## skutterudite Co2Ge3S3 (R-3), (11-20) surface, ending in half a plane of S over Ge and, on the other side, ending in half a plane of S over Ge2S2
r2SCAN meta-GGA results
average surface formation energy: 1.31 J/m2
mean surface stress (fxx + fyy)/2 (tension positive): 0.2 N/m

## Zn5Se4S (R3m), (01-120) surface, ending in Zn5Se4S over Zn5Se4S, from the bulk band edges
HSE06 hybrid DFT results
electron affinity: 3.83 eV

## RhBO₃ (0001) (#167), outermost layer a half-occupied layer of Rh, subsurface BO₃, from the bulk band edges
HSE06 hybrid DFT results
ionization potential: 6.42 eV

## VO₂(A) (#130), point defect Va_V×, in the vanadium-rich limit
r2SCAN+U results
net magnetic moment change Δμ: 3 μB

## BiSb3Te6 (R-3m), Te migration by the vacancy mechanism, charge: -2, path: the easiest
r2SCAN+rVV10 on a learned potential's paths results
activation energy for migration: 1.00 eV

## Ag2CdP2S6 (C2/c)
r2SCAN+rVV10 results
interlayer d-spacing of the bulk: 6.63 angstrom
shortest distance between atoms in adjacent layers: 3.34 angstrom

## BiCdS₂Br (#12), point defect Vac_Cd, Wyckoff position 2a at (0, 0, 0), chemical potentials most favourable to the defect
r2SCAN with HSE06 band edges results
remark: further charges may be stable
defect formation energy at mid-gap: 1.01 eV

## Nb₃SeI₃Br₄ (#156)
r2SCAN+rVV10 results
calculated bandgap in the monolayer limit: 1.00 eV
calculated minimum vertical band gap of the free-standing layer: 1.02 eV
calculated Eg (monolayer, with SOC): 0.95 eV

## Ba₄RhCu (#10)
r2SCAN+rVV10 results
calculated bandgap: 0.00 eV

## AlN, (Li_Al + Li_Al) complex
r2SCAN meta-GGA results
remark: the host may rearrange around Li_Al–Li_Al(0); Li_Al–Li_Al can rearrange into a lower defect
acceptor level (0/−) above Ev: 0.60 eV

## ordered Cd₀.₈Zn₀.₂S (#160), point defect Vac_Cd×, lattice site 3a (0 0 0.4), μ_Cd at the Cd-rich limit
r2SCAN meta-GGA results
defect formation energy: 3.86 eV

## tetradymite (Bi2Te2S) (R-3m), Bi vacancy
r2SCAN+rVV10 with HSE06 band edges results
transition level (3+/+) above Ev: 0.01 eV
transition level (3+/+) below Ec: 0.77 eV
transition level (+/3−) above Ev: 0.41 eV
transition level (+/3−) below Ec: 0.37 eV